First-principles data

compound & space group & case & method & remark & result \\
\hline
C18H10Cl2 & P-1 & pressure: 4 GPa & rVV10 & doubtful: two programs disagree under rVV10 & hole effective mass mh* harmonically averaged over directions 1.932 m₀ \\
La2ScLuO6 & Pm & lattice fixed to that of La2YLuO6 & PBEsol & - & avg. NN distance rNN 2.201 Å; Sc-site bond length averaged over the 7 nearest neighbours 2.324 Å \\
Cs4Li3AgTi2Te8 & C2 & -1% biaxial strain in the (001) plane & PET-OMat-S (machine-learned potential) & - & volume 37.4 Å3/atom \\
Ag2S3 & R-3m & pressure: 2.5 GPa & LDA & - & volume 16.5 Å3/atom \\
La2BiTe & Cmme & under biaxial strain of -0.75% in the (001) plane & PBEsol & - & D(E) averaged from about 0.4 eV below to about 0.4 eV above EF 0.519 states/eV per atom; strain energy Es 1.243 meV/atom; half-trace of the in-plane stress tensor (compression negative) -0.781 GPa \\
Mg5SSeTe3 & R3m & +2.4% uniaxial strain along [1-100] & r2SCAN & - & conduction-band effective mass 0.24 m₀ \\
NiAuAgIn2 & P3m1 & -3% [11-20] uniaxial strain & PBEsol & - & calculated band gap 0.00 eV \\
Mg3ZnSeTe3 & P3m1 & - & MS2 & - & formation enthalpy -0.89 eV atom⁻¹ \\
BiNbO4 & Cmc21 & - & MACE-MPA-0+D3(BJ) (machine-learned potential) & - & formation enthalpy -2.26 eV atom⁻¹ \\
Ca2MgPd4Ga3 & P-4m2 & - & PBEsol & without LO-TO splitting & highest Γ-point phonon frequency 274 cm-1 \\
CeNiPb & P63/mmc & - & PBEsol & - & index of refraction n for 193 nm light 1.188; extinction coefficient k at 193 nm 2.423 \\
NaSnF2Cl & P21/m & - & PET-MAD-S 1.6 (machine-learned potential) & - & Hill shear modulus 8.82 GPa; Young's modulus (Voigt–Reuss–Hill average) 23.91 GPa; VRH Poisson's ratio 0.356; aggregate compressional wave velocity VP 3.250 km/s; transverse elastic wave velocity in the polycrystal 1.538 km/s; Debye temperature from elastic constants 192.5 K \\